* CaZnGe2O6 [R3]: DFT-r2SCAN density 4.87 g/cm³, cohesive energy 4.95 eV/atom
* ThBiSb [I4/mmm]: linear response in r2SCAN electron-phonon coupling λ in r2SCAN 0.25
* KTeO2F [Cc]: DFT-r2SCAN volume 19 Å³/atom
* YMoSbO6 [Pca21]: DFT-PBEsol density 5.54 g/cm³
* cinnabar-type mercury selenide: DFT-HSE06 calculated least direct gap 1.49 eV, calculated band gap with spin-orbit coupling 1.40 eV; vs observed: HgSe (F-43m): band gap = 0.0 eV (zero-gap material)
* YScSe2 [P-3m1]: DFT-r2SCAN share of sunlight that a flat surface absorbs 53 %, plasmonic quality −ε1/ε2 at 633 nm 0.58, reflectance at 633 nm 52 %, share of daylight that a film 10 nm thick passes 64 %
* Zr2ZnH2 [I4/mmm]: DFT-r2SCAN net magnetic moment 0.0 μB/atom
* Pd3Pb2Te2 [Pmmn]: r2SCAN+rVV10 density 9.93 g/cm³, energy above competing phases 7 meV/atom, cohesive energy 3.91 eV/atom, states at Fermi level 0.23 per eV per atom; vs observed: density = 10.18 g/cm³ (pašavaite, calculated from X-ray cell)
* KBaGeP2 [Fmmm], gap: HSE06, wavelength: 589, thickness: 50: an independent-particle absorption spectrum (r2SCAN, shifted to HSE06's gap) calculated height of the onset of absorption above the band gap 0.15 eV, spread of the onset of absorption between polarisations 0.38 eV, absorption coefficient at 589 nm 29.01 per μm, limiting solar efficiency of a film 50 nm thick 18.7 %, refractive index at 589 nm 2.48, birefringence at 589 nm 0.550
* Cu2MoSe4 [I-42m]: r2SCAN+rVV10 mean electron effective mass 1.65 m_e
* V2OBr4 [C2/m]: r2SCAN+rVV10 formation energy -1.4 eV/atom
* ScSeCl [Pmmn]: r2SCAN+D4 net magnetic moment 0.0 μB/atom